r2SCAN+U+rVV10 gives triclinic Mn3H13P7O17 in No. 1 a V/N of 13.1 Å³/atom.
r²SCAN predicts that the (0 3 1) facet of orthorhombic Y5Ni10Al2 in No. 44 (no spin) has a γ_surf of 1.57 J/m^2.
HSE06+D3 gives TiSi35C36 in P3m1 a heat of formation of -0.33 eV/atom.
r²SCAN gives tetragonal SrPt2O5 in No. 136 a V/N of 12.5 Å³/atom.
r²SCAN predicts that LaCoSb2 in P4/nmm has a largest site-resolved magnetic moment of 1.46 μB, a magnetisation μ0M of 0.00 T, a magnitude of the spin polarisation of the Fermi-level density of states of 0.00 % and an E(lowest non-FM order) − E(FM) of -23 meV per magnetic atom.
r²SCAN gives hexagonal MgFe12Sn12 in No. 191 a heat of formation of 0.08 eV/atom.
HSE predicts that monoclinic Ba5Nb2O9(O2) in No. 15 has a calculated lowest direct bandgap of 4.23 eV.
r²SCAN gives CrB-type HfNi a volumetric mass density of 12.32 g/cm3, an energy relative to competing phases of -75 meV per atom, a cohesion energy of 6.01 eV/atom and a total density of states (TDOS) at EF of 0.56 per eV per atom.
r2SCAN+U+rVV10 gives Cr4O5F2 in C2221 a B0 of 101 GPa.
r2SCAN+rVV10 gives tetragonal Na2MgSiS4 in No. 121 a heat of formation of -1.29 eV/atom.
r²SCAN gives the (3 1 0) facet of tetragonal Ba2TaGaAs4 in No. 82 a γ_surf of 0.50 J/m^2.
r²SCAN gives the (011) surface of Tl2Ag5In5(SO4)12 in P2/m (remark: perhaps lowered by a distortion) a γ_surf of 0.46 J/m^2.
r2SCAN+rVV10 gives tetragonal K4PbSnGe2 in No. 82 a volumetric mass density of 3.82 g/cm3, an energy relative to competing phases of 7 meV per atom and a cohesion energy of 2.62 eV/atom.
r²SCAN gives CsOCN in Ima2 a total magnetic moment per atom of 0.00 μB/atom.
r2SCAN+rVV10 gives orthorhombic GaSbO4 in No. 18 a conduction-band density of states effective mass of 0.25 m₀, a DOS effective mass md* for holes of 9.80 m₀, a smallest vertical gap to the next band up among states near the conduction band edge of 4.13 eV, an electron effective mass in the lightest direction of 0.24 m₀, a maximum directional electron effective mass of 0.26 m₀ and an absolute CBM offset between spin channels of 0.00 eV.
HSE06+D3 predicts that monoclinic CsInBr3 in No. 14 has a V/N of 36.5 Å³/atom.